{"formula": "CuF", "sg": "F-43m", "xc": "DFT-PBEsol", "electronic density of states near the Fermi level (within about 0.2 eV) [states/eV per atom]": 1.327, "average Fermi velocity [10⁵ m/s]": 0.929, "E − E(I4/mmm) [meV/atom]": 77.94}
{"formula": "Au3CuSn4", "sg": "No. 10", "case": "-1% uniaxial strain along [001]", "xc": "DFT-r2SCAN", "electronic density of states near the Fermi level (within about 0.2 eV) [states/eV per atom]": 0.316, "total energy per atom referenced to zero strain [meV/atom]": 0.391, "uniaxial stress (tension positive) [GPa]": -0.615}
{"formula": "NbS2Se2W", "sg": "No. 187", "case": "at 0.5 GPa", "xc": "DFT (LDA)", "electronic density of states near the Fermi level (within about 0.2 eV) [states/eV per atom]": 0.479}
{"formula": "CCaNa4S", "sg": "No. 187", "case": "+1.5% shear strain between [11-20] and [0001]", "xc": "DFT-PBEsol", "remark": "doubtful", "electronic density of states near the Fermi level (within about 0.2 eV) [states/eV per atom]": 0.127}